* α-cristobalite SiO₂(101) surface with 4.9 single silanols/nm², etch step (*O)3GeF + H2O(g) → (*O)2GeF(OH) + *OH (H2O breaking the Ge-O back bond; Ge in place of the reacting Si atom), periodic slab with a lateral area of 1.63 nm²: transition-state theory on HSE06-D3(BJ)//r2SCAN+rVV10 with a ωB97M-V cluster correction (remark: r2SCAN+rVV10 missed its lab check on barriers; a higher saddle may lie on the way) log10 of the reaction rate per free site in s⁻¹ from the gas phase at 1 Torr and 25 °C -11.7, log10 of the reaction rate per free site in s⁻¹ from the gas phase at 1 Torr and 250 °C -5.9, log10 of the reaction rate per free site in s⁻¹ from the gas phase at 1 Torr and 600 °C -2.8, log10 k (k in s⁻¹, reaction from the adsorbed state, 25 °C) -11.4, log10 k (k in s⁻¹, reaction from the adsorbed state, 250 °C) -1.5, log10 k (k in s⁻¹, reaction from the adsorbed state, 600 °C) 3.8
* gas-phase dissociative ionization e⁻ + SiMe2(iBu) → SiMe2⁺ + iBu + 2 e⁻: r2SCAN-D4//ωB97X-D3(BJ) (remark: not checked against measurements) thermodynamic threshold energy at 0 K 10.14 eV
* a regular Ga-O bond near the interface of amorphous HfO2 on amorphous InGa3Zn2O8, 1.6 Å into the amorphous InGa3Zn2O8 from interface 2, total charge 0, reaction: among the atoms of Ga-O + H2, a step that breaks Ga-O, In-O, In-O, Hf-O, Hf-H and H-H and forms In-H, O-Hf and O-H: r2SCAN+rVV10 (remark: one path at one site in one model; the reactants have a lower arrangement; not checked against measurements) initial-state energy on the reaction path, measured from the bare neutral site and isolated H₂ 0.73 eV
* free-standing (110) slab of tetragonal (P42/nmc) HfO₂ with 6 cation layers, 3 adsorbed H₂O per face per 26 Å² surface unit cell, indices based on a 3.6 × 3.6 × 5.2 Å unit cell: r2SCAN+rVV10 (remark: not checked against measurements) effective coordination number (ECN) in cation layer 1 from the surface, top and bottom averaged 7.7, effective coordination number (ECN) in cation layer 2 from the surface, top and bottom averaged 6.3, effective coordination number (ECN) in cation layer 3 from the surface, top and bottom averaged 6.9
* Ca-doped wurtzite ZnO with Ca on 8.33% of cation sites, (0001) film, ε_xx = ε_yy = +3%, single SQS cell (Zn₄₄Ca₄O₄₈): LDA (remark: not checked against measurements) c-axis longitudinal speed of sound under open-circuit conditions 5.85 km/s
* gas-phase dissociative electron attachment e⁻ + HfF2(NMe2) → HfF2 + NMe2⁻: PBE0-D3(BJ)//ωB97X-D3(BJ) (remark: not checked against measurements; the spin-orbit correction may lower a closed shell slightly too much) thermodynamic threshold energy at 0 K 3.63 eV
* WOI adsorbed on the Si-terminated (112) surface of tetragonal WSi₂: detailed balance with unit sticking on r2SCAN+rVV10//rev-vdW-DF2 (remark: the same calculation in rev-vdW-DF2 missed its lab check on binding energies) log10 of the desorption rate constant in s⁻¹ at 200 °C -48.8, log10 of the desorption rate constant in s⁻¹ at 300 °C -37.0, log10 of the desorption rate constant in s⁻¹ at 400 °C -28.8
* amorphous Al₂O₃ with 7.2 OH/nm², reaction [C6H6N]* + MoOCl4 → Cl* + [C6H6N]MoOCl3 at a full inhibitor layer of aniline (bound by aniline + OH* → C6H6N* + H2O; 4.5 per nm²), less one molecule per cell,, lateral cell area 1.11 nm², under 10 Pa of gas: transition-state theory on HSE06-D3(BJ)//r2SCAN+rVV10 (remark: not checked against measurements; from a constrained structure, not a true saddle; its electronic state is in doubt; one patch of a glass that a learned potential made; the slab has a lower form; with estimated vibrations) log10 of the site-normalised net rate (s⁻¹) at 250 °C, parallel reactions not considered 4.2, log10 of the site-normalised net rate (s⁻¹) at 400 °C, parallel reactions not considered 4.1, log10 of the site-normalised net rate (s⁻¹) at 550 °C, parallel reactions not considered 3.8
* reaction Al(Cp)* → Al* + (Cp)* on Al-terminated Al3Ta(110): r2SCAN+rVV10//rev-vdW-DF2 (remark: this method puts whole depositions too far uphill) reaction energy at infinite separation of the adsorbed species -0.07 eV
* amorphous InGaZnO₄ quenched at 3 K/ps, Ga atom (bonded to 5 O; to 4 O without the defect; 3.33 Å from the defect) at an O vacancy holding one H (charge +1; as H on metal; the missing O was bonded to 2 In and 1 Zn; nearest metals Zn at 1.8 Å, In at 2.1 Å, In at 2.1 Å, Ga at 3.3 Å and Zn at 3.5 Å): r2SCAN (remark: such values missed their lab check; a learned potential made the glass) quadrupole interaction constant C_Q of the ⁷¹Ga nucleus -12.3 MHz, quadrupolar asymmetry parameter η_Q 0.47
* wurtzite GaN:Si with 6.25% cation-site substitution and 2.08% of cation sites vacant for charge compensation, zero pressure, one Ga₄₄Si₃N₄₈ SQS, single-domain state: r2SCAN (remark: not checked against measurements) e33 piezoelectric coefficient 0.75 C/m2, e31 piezoelectric coefficient -0.39 C/m2, e15 piezoelectric coefficient -0.29 C/m2, piezoelectric stress constant e31,f of a clamped thin film -0.57 C/m2
* 3C-silicon carbide, tungsten on the silicon site: HSE06 closest tungsten–carbon distance, charge state +2 1.94 Å, tungsten displacement from the lattice site in the +2 charge state 0.01 Å, closest tungsten–carbon distance, charge state +1 1.98 Å, tungsten displacement from the lattice site in the +1 charge state 0.01 Å, closest tungsten–carbon distance, charge state 0 2.02 Å, tungsten displacement from the lattice site in the 0 charge state 0.02 Å
* aqueous Ge-H scission on germanium (Ge(GeH₃)(OH)₂-H cluster) with F⁻ as the etching species, 3 additional explicit H₂O, etchant at 1 mol L⁻¹, associative reaction path: ωB97M-V/SMD//B3LYP-D4 (remark: this method missed its lab check) ΔE_el(separated reactants → reactant complex) -48.8 kJ/mol, electronic energy of the first transition state (Ge-F bond formation) relative to the separated reactants -21.3 kJ/mol, electronic energy of INT1 (adduct) relative to the isolated reactants -30.8 kJ/mol, electronic energy of TS2 (Ge-H bond cleavage) relative to the separated reactants 75.3 kJ/mol, electronic energy of the bond-cleaved second intermediate (new substituent at the center) measured from the reactants at infinite separation 69.7 kJ/mol, ΔE(TS3) vs. separated reactants (2 H transfers) 92.0 kJ/mol
* Al2O3 on cation-terminated In0.5Ga0.5As(001), O atom (bonded to 2 Al at 1.73 to 1.82 Å with an angle of 134°; 2.7 Å into the amorphous Al2O3 from the interface) in a stack: HSE06 (remark: one small model of the interface; the alloy is an ordered stand-in) q_O (IAO, ground state) -0.93 e
* amorphous WO3 with 4.1 OH per nm² (a model of tungsten's native oxide), MoO2Br2 adsorbed, 1.46 nm² cell: HSE06-D3(BJ)//r2SCAN+rVV10 (remark: not checked against measurements; one patch of a glass that a learned potential made) energy of molecular adsorption, with negative values meaning bound -0.73 eV
* SiGe (F-43m) with Bi on 3.12% of the Si sites (7.3×10²⁰ cm⁻³), ordered alloy, periodic array of neutral dopants, at the undoped r2SCAN lattice, no spin-orbit coupling: LAK on r2SCAN geometries (remark: not checked against measurements) penetration of the Fermi level into the rigid conduction band of the undoped host filled with as many electrons 0.226 eV, electronic density of states at E_F from the undoped band structure, rigidly filled with the same number of conduction electrons 5.1e+21 per eV per cm³
* P-doped silica glass (PSG, atomic P/Si = 1/8, Si₃₂P₄O₇₄ supercell), one NH3 molecule, transition state at a single cell's bottleneck: centre to nearest atom of the empty glass 2.44 Å, ring composition 7 Si and 7 O, shortest guest–glass separation H···O 2.03 Å: r2SCAN+rVV10 (remark: the glass is a bond-switching model) highest harmonic frequency of the guest (host atoms fixed) 3650 cm⁻¹, 2nd highest harmonic vibrational wavenumber of the guest in the rigid glass 3590 cm⁻¹, 3rd highest harmonic eigenfrequency of the guest with the glass immobilised 3470 cm⁻¹, harmonic wavenumber ν̃ of the 4th highest guest mode in a rigid glass matrix 1660 cm⁻¹, harmonic wavenumber ν̃ of the 5th highest guest mode in a rigid glass matrix 1640 cm⁻¹, harmonic wavenumber ν̃ of the 6th highest guest mode in a rigid glass matrix 1060 cm⁻¹
* AlN (space group P63mc), cleavage on the (10-10) plane, wurtzite structure, cut between atomic planes 1.79 Å apart, with Al and N outermost on both sides: r2SCAN cleavage stress σ at an opening of 0.15 Å (unrelaxed) 28.6 GPa, cleavage stress σ at an opening of 0.3 Å (unrelaxed) 41.0 GPa, cleavage stress σ at an opening of 0.45 Å (unrelaxed) 44.5 GPa, cleavage stress σ at an opening of 0.6 Å (unrelaxed) 43.3 GPa, cleavage stress σ at an opening of 0.8 Å (unrelaxed) 38.3 GPa, cleavage stress σ at an opening of 1.05 Å (unrelaxed) 30.1 GPa
* Ru(CO)₄* → Ru(CO)₃* + CO* on Ru(0001) precovered with 7.9 O atoms/nm², simulation cell of 1.02 nm² in the surface plane: optB88-vdW//rev-vdW-DF2 (remark: the same calculation in rev-vdW-DF2 missed its lab check on clean surfaces' barriers; the clean surface's value is doubtful) transition-state energy relative to that on the clean surface, both referenced to the gas phase 1.32 eV
* O at the Σ3(111)[11̄0] symmetric tilt CTB of fcc Al, interstitial solute, areal density 7.24 nm⁻²: LAK + Landauer transport (remark: the same calculation in r2SCAN missed its lab check on pure metals' clean boundaries; the solute hardly binds there; the solute's site lies off the boundary plane; may not be converged) change in specific resistance relative to the clean grain boundary 0.719 fΩ m², resistance-area product 0.853 fΩ m², electron reflection coefficient R (mean) 53.9 %, Landauer conductance divided by cross-sectional area 0.6313 ×10¹⁵ S/m²
* Pb at the Σ5 (310)[001] symmetric tilt grain boundary in fcc Cu, most stable site, one solute atom per 0.81 nm²: r2SCAN nearest Cu neighbour distance from the Pb solute 2.72 Å, Bader partial charge of the Pb impurity atom 0.25 e, V_Vor(Pb solute) 15.7 Å3
* wurtzite GaN with B on 8.33% of the cation sites, (0001) film at +1% biaxial strain, one quasi-random Ga44B4N48 cell: PBEsol (remark: not checked against measurements) c-axis longitudinal speed of sound under open-circuit conditions 8.04 km/s
* gas-phase reaction [MoBr4]2 → 2 MoBr4: a collision-limit estimate on PBE0-D3(BJ) (remark: not checked against measurements; a ground state's spin is unsure) log10 of the upper limit to the high-pressure-limit rate constant (s⁻¹) at 200 °C 12.9
* pristine cobalt (0001) substrate, C atom (in C4H9S; bonded to 2 H, C and S) of reacted BuSH (split into C4H9S (on Co) and H (on Co)), θ = 1.19 nm⁻²: PBEsol ΔSCF on r2SCAN+rVV10 geometries (remark: not checked against measurements; other products may be lower) core-level C 1s binding-energy shift (relative to C bonded to 2 H, C and S in gaseous BuSH, after adding the adsorbate-free surface's work function) -1.58 eV